First-principles data

[r2SCAN+rVV10 with HSE06 band edges] La2O3 (0001) (P-3m1) on a Sr3SiO5 (100) (P4/ncc) substrate: valence-band edge of La2O3 above that of Sr3SiO5 = -0.65 eV, conduction-band edge of La2O3 above that of Sr3SiO5 = -0.99 eV
[r2SCAN+rVV10 with HSE06 band edges] BP (100) (F-43m) on a ScN (100) (Fm-3m) substrate: valence-band edge of BP above that of ScN = 0.23 eV, conduction-band edge of BP above that of ScN = 1.26 eV